Computed values

r2SCAN on HSE06 geometries predicts that fluorine on the oxygen site in monoclinic zirconium(IV) oxide (P2_1/c, monoclinic) (charge 0, spin 1/2, on the O site with 3 Zr at a mean 2.09 Å, about C1 symmetry, nucleus: Zr with 7 O at 2.07 to 2.29 Å, 3.32 Å from the atom with the most spin) (remark: hardly checked against measurements for such a metal; much of the isotropic part may be the PAW potential's error; the isotropic part is numerically unsure by about 3 MHz; the orbital term is left out, and may be large; the isotropic part lacks core polarization; in a test radical the isotropic part was over 25% off the all-electron value) has an isotropic component of the ⁹¹Zr hyperfine tensor of 12.4 MHz.
DD-PBE0 on HSE06 geometries gives a vacancy of O next to a vacancy of O in HfZrO4 (Pc) (polar orthorhombic phase, Hf and Zr in alternate (001) planes, charge -1, spin 1/2, on the O site with 2 Hf and 2 Zr at a mean 2.19 Å and the O site with 2 Hf and 2 Zr at a mean 2.19 Å, about C1 symmetry, nucleus: Zr with 6 O at 2.07 to 2.24 Å, 3.4 Å from the atom with the most spin) (remark: hardly checked against measurements for such a metal; this charge is never the stable one; much of the isotropic part may be the PAW potential's error; the isotropic part is numerically unsure by about 3 MHz; the orbital term is left out, and may be large; the isotropic part lacks core polarization) an isotropic component of the ⁹¹Zr hyperfine tensor of 14.7 MHz.